DFT results

We ran r²SCAN+rVV10 on non-polar orthorhombic (Pbcn) Hf0.5Zr0.5O2 with Ba on 6.25% of the cation sites and Ta on 12.5% of the cation sites (stress-free, one quasi-random Hf13Zr13Ta4Ba2O64 cell) and found that its effective number of nearest neighbors of Ta is 5.7, its average bond distance of Ta to its bonded neighbors is 1.991 angstrom, its effective number of nearest neighbors of Hf is 5.9, its average bond distance of Hf to its bonded neighbors is 2.097 angstrom, its effective number of nearest neighbors of Zr is 5.7 and its average bond distance of Zr to its bonded neighbors is 2.092 angstrom.